{"compound": "4H-carborundum", "system": "silicon vacancy, on the quasi-cubic site of Si, net spin 3 μB at charge -1 and 2 μB at charge -2, in a metastable form at charge -1", "method": "HISS", "remark": "such values missed their lab check", "vertical emission energy for radiative electron capture at charge state -1 [eV]": 0.51, "vertical electron photoionization energy of the defect in charge state -2 [eV]": 1.35, "photon energy of vertical emission on hole capture at charge -2, if radiative [eV]": 2.33, "vertical excitation energy from the VBM to the defect level, initial charge state -1 [eV]": 3.17}
{"compound": "zinc-blende SiGe", "space_group": "F-43m", "system": "interstitial Si, an ordered alloy, net spin 1 μB at charge +1 and 0 μB at charge 0", "method": "HISS", "remark": "one charge is never the lowest (negative U); such values missed their lab check", "vertical emission energy for radiative electron capture at charge state +1 [eV]": 0.65, "vertical excitation energy from the VBM to the defect level, initial charge state +1 [eV]": 0.70}